r2SCAN+rVV10 run on clean strained-Si (001) surface (2×1, −3.0% in-plane strain), reaction PH3(g) → PH2* + H* (dissociative adsorption) at the two atoms of one dimer (bare Si and bare Si), periodic surface cell, 2.22 nm² (remark: this method missed its lab check on barriers) finished: activation barrier from the adsorbed state = 0.78 eV, ΔE‡ measured from the infinitely separated reactants = -0.52 eV, reverse barrier height E_b,rev = 1.79 eV
HSE06-D3(BJ)//r2SCAN+rVV10 run on single-silanol-terminated (101) surface of α-cristobalite SiO2 with a hydroxyl density of 4.9 nm⁻², etch step (*O)3SiF + PF3(g) → (*O)2SiF2 + *OPF2 (PF3 breaking the Si-O back bond), supercell cross-section 1.63 nm² (remark: r2SCAN+rVV10 missed its lab check on barriers) finished: energy barrier from the adsorbed reactants to the transition state = 2.23 eV, transition-state energy minus the sum of the isolated reactant energies = 1.92 eV, back-reaction barrier = 1.39 eV, overall E_a (max. rise from any state to a later state) = 2.23 eV
r2SCAN+rVV10 run on bare β-Si3N4(0001), reaction HfCl4 → HfCl3* + Cl* (dissociative adsorption), 1.50 nm² cell (remark: this method missed its lab check on barriers; a higher saddle may lie on the way; other bonds change too; the saddle covers only a later part of the step) finished: forward barrier from the beginning of the reaction path = 1.60 eV, ΔE‡ measured from the infinitely separated reactants = -3.64 eV, reverse barrier height E_b,rev = 2.14 eV
RPBE//r2SCAN+rVV10 run on H-terminated Si(001)-(2×1) except at the reaction site, reaction SiH3CH3(g) → SiH3* + CH3* (dissociative adsorption; SiH3 goes to the Ge atom and CH3 to the Si atom) at neighbouring atoms of two dimers in one row (bare Si and bare Ge), periodic surface cell, 2.36 nm² (remark: r2SCAN+rVV10 missed its lab check on barriers) finished: activation barrier from the adsorbed state = 1.10 eV, ΔE‡ measured from the infinitely separated reactants = 1.09 eV, reverse barrier height E_b,rev = 2.82 eV